Computed values

r2SCAN+rVV10 predicts that a surface Si atom (bonded to 3 Si, and to Cl of the adsorbate; 0.4 Å below the adsorbate-free surface's top heavy atom; one of 3 alike) beside reacted GaCl3 (split into Ga (on Si) and 3 × Cl (on Si)) on bare Si(100), with buckled dimers (p(2×2)) (coverage 0.85 per nm²) (remark: other products may be lower) has a shortest bond length Si-Si of 2.34 Å, a longest bond length Si-Si of 2.41 Å and a bond length Si-Cl (to the adsorbate) of 2.12 Å.
r2SCAN+rVV10 gives a surface Si atom (bonded to 3 Si and 4 Ti, and to N of the adsorbate; level with the adsorbate-free surface's top heavy atom) beside intact adsorbed benzotriazole on clean C54-TiSi2(001) slab (surface concentration Γ = 0.64 nm⁻²) (remark: the thin slab distorts; the surface is metastable, as it has a lower form) a shortest bond length Si-Si of 2.49 Å, a longest bond length Si-Si of 2.62 Å, a shortest bond length Si-Ti of 2.59 Å, a longest bond length Si-Ti of 2.85 Å and a bond length Si-N (to the adsorbate) of 1.86 Å.